Computed values

## delta-NTi, +3% biaxial strain in the (110) plane
MACE-MPA-0 (machine-learned potential) results
energy relative to the unstrained cell: 25.34 meV/atom
mean in-plane stress, positive in tension: 13.67 GPa

## monoclinic C2S4Zn [P21/c], -1.5% uniaxial strain along [001], other dimensions held
r2SCAN+D3(BJ) results
energy relative to the unstrained cell: 0.630 meV/atom
uniaxial stress, positive in tension: -0.641 GPa

## tetragonal Ba3S6Y2 [I4/mmm], +1.12% shear strain between [100] and [001]
PBEsol results
energy relative to the unstrained cell: 0.076 meV/atom
shear stress: 0.090 GPa

## zinc-blende InP, +0.5% biaxial strain in the (001) plane
PBEsol+D3(BJ) results
energy relative to the unstrained cell: 0.344 meV/atom
mean in-plane stress, positive in tension: 0.432 GPa

## trigonal CdHgSe2 [P3m1], -1.5% biaxial strain in the (11-20) plane
PBEsol results
energy relative to the unstrained cell: 2.668 meV/atom
mean in-plane stress, positive in tension: -0.925 GPa

## trigonal CdSSeZn [P3m1], +3.38% shear strain between [0001] and [11-20]
Stillinger-Weber (force field) results
energy relative to the unstrained cell: 2.841 meV/atom
shear stress: 1.138 GPa

## cubic BaO3Ti [Pm-3m], +1% biaxial strain in the (111) plane
MACE-MPA-0+D3(BJ) (machine-learned potential) results
energy relative to the unstrained cell: 3.070 meV/atom
mean in-plane stress, positive in tension: 3.744 GPa

## hexagonal Ge3N8Si3 [P-6], +1% biaxial strain in the (0001) plane
PET-OMAD-S (machine-learned potential) results
energy relative to the unstrained cell: 3.161 meV/atom
mean in-plane stress, positive in tension: 4.410 GPa

## TiMo3S4Se4 [Pmm2], +3% biaxial strain in the (010) plane, other dimensions held
r2SCAN+rVV10 results
energy relative to the unstrained cell: 23.91 meV/atom
mean in-plane stress, positive in tension: 6.377 GPa

## PtNiSi2 [Pmc21], +2.4% biaxial strain in the (010) plane, other dimensions held
PBE results
energy relative to the unstrained cell: 17.79 meV/atom
mean in-plane stress, positive in tension: 8.143 GPa

## trigonal Al2GaSb3 [P3m1], +1.6% biaxial strain in the (10-10) plane
r2SCAN+D3(BJ)-ATM+SOC results
energy relative to the unstrained cell: 5.247 meV/atom
mean in-plane stress, positive in tension: 1.784 GPa

## hexagonal FeGe, +1.2% shear strain between [0001] and [1-100]
CHGNet 0.3.0 (machine-learned potential) results
energy relative to the unstrained cell: 0.033 meV/atom
shear stress: 0.022 GPa

## hexagonal B2Mn [P6/mmm], +3% biaxial strain in the (0001) plane
SevenNet-l3i5 (machine-learned potential) results
energy relative to the unstrained cell: 15.51 meV/atom
mean in-plane stress, positive in tension: 11.47 GPa

## shandite Ni3Pb2S2, -2% biaxial strain in the (0001) plane
PBEsol results
energy relative to the unstrained cell: 5.296 meV/atom
mean in-plane stress, positive in tension: -2.333 GPa

## delafossite CuInO2, +0.75% biaxial strain in the (11-20) plane
PET-OMAD-S (machine-learned potential) results
energy relative to the unstrained cell: 1.165 meV/atom
mean in-plane stress, positive in tension: 1.858 GPa

## In5P2As2Sb [Imm2], +3% biaxial strain in the (001) plane, other dimensions held
GFN1-xTB (tight binding) results
energy relative to the unstrained cell: 17.73 meV/atom
mean in-plane stress, positive in tension: 3.112 GPa

## trigonal Cd2HgS2Se [P3m1], +3% shear strain between [0001] and [11-20]
CHGNet 0.3.0 (machine-learned potential) results
energy relative to the unstrained cell: 0.450 meV/atom
shear stress: 0.167 GPa

## PtS4Sn, freestanding sheet, +2% biaxial strain in its plane
PET-OMat-S+D3(BJ) (machine-learned potential) results
energy relative to the unstrained cell: 8.973 meV/atom
mean in-plane stress, positive in tension: 1.857 N/m

## rhombohedral AlLa2O6Sc [R-3], -0.8% biaxial strain in the (0001) plane
PBEsol results
energy relative to the unstrained cell: 1.971 meV/atom
mean in-plane stress, positive in tension: -3.070 GPa

## Pt8Ge3Si5 [Pm], -1% biaxial strain in the (001) plane
SevenNet-l3i5 (machine-learned potential) results
energy relative to the unstrained cell: 1.205 meV/atom
mean in-plane stress, positive in tension: -1.209 GPa

## hexagonal Ni3SiW2 [P63/mmc], -0.5% uniaxial strain along [0001]
SevenNet-l3i5 (machine-learned potential) results
energy relative to the unstrained cell: 0.275 meV/atom
uniaxial stress, positive in tension: -1.455 GPa

## rhombohedral Al2As3Ga2Sb [R3m], +1.5% biaxial strain in the (11-20) plane
PET-OMat-S (machine-learned potential) results
energy relative to the unstrained cell: 4.309 meV/atom
mean in-plane stress, positive in tension: 1.809 GPa

## Heusler AlFe2Mn, +2.4% uniaxial strain along [110], other dimensions held
CHGNet 0.3.0 (machine-learned potential) results
remark: not the ground state
energy relative to the unstrained cell: 4.654 meV/atom
uniaxial stress, positive in tension: 4.915 GPa

## orthorhombic Al3Mg [Cmmm], -3% biaxial strain in the (001) plane
PBEsol results
remark: doubtful
energy relative to the unstrained cell: 13.65 meV/atom